Calculated properties

Within r2SCAN molecular dynamics, the recoil ejection of Cl from the surface of chlorinated α-Al2O3(0001), with 5.1 terminal Cl and 5.1 bridging OH per nm² (topmost Cl, bonded to 1 surface Al atom, initial velocity along the outward normal, 1.37 nm² supercell, T = 0 K) (remark: not checked against measurements) is found to have an outward kinetic energy left to the Cl once it has escaped (estimated after a recoil of 6.463 eV) of 0.17 eV and an outward kinetic energy left to the Cl once it has escaped (estimated after a recoil of 7.853 eV) of 1.84 eV.